First-principles data

Ag2Cu3Cl8 (C2/m) by r²SCAN+U → electrons per atom (filled shells, Ag 4d) 9.9, band centre from the valence band top (filled shells, Ag 4d) -2.02 eV, electrons per atom (filled shells, Cu 3d) 9.4, band centre from the valence band top (filled shells, Cu 3d) -4.24 eV, electrons per atom (filled shells, Cl 3p) 5.5, band centre from the valence band top (filled shells, Cl 3p) -3.15 eV
Ba2Pd6PtSb (C2/m) by DFT-r2SCAN → states at the Fermi level per eV per atom of its element (Ba 5d) 0.19, states at the Fermi level per eV per atom of its element (Pd 4d) 0.27, states at the Fermi level per eV per atom of its element (Pt 5d) 0.36, states at the Fermi level per eV per atom of its element (Sb 5s) 0.036, states at the Fermi level per eV per atom of its element (Sb 5p) 0.66
SrCu4Sb2 (R-3m) by DFT-r2SCAN → formation energy -0.3 eV per atom
K1 Sb2 Tl1 Zn2 (P-3m1) by r²SCAN+SOC → valence spin splitting 0.00 meV, valence spin splitting coefficient α 0.00 eV Å, conduction spin splitting 0.00 meV, conduction spin splitting coefficient α 0.00 eV Å
Mo3 O10 Rb2 (C2/c) by DFT-r2SCAN → elastic constant (C11) 32.4 GPa, elastic constant (C12) 15.7 GPa, elastic constant (C13) 22.2 GPa, elastic constant (C22) 30.1 GPa, elastic constant (C23) 15.4 GPa, elastic constant (C33) 46.5 GPa
Na2(SH)I (P21/m) by DFT-HSE06 → theoretical least direct gap 4.53 eV, theoretical band gap with spin-orbit coupling 4.23 eV, theoretical least direct gap with spin-orbit coupling 4.23 eV
Rb5PuO6 (C2/m) by DFT-r2SCAN → magnetisation 0.048 T
C10H16MoN6 (P-1) by r²SCAN+rVV10 → formation energy -0.1 eV per atom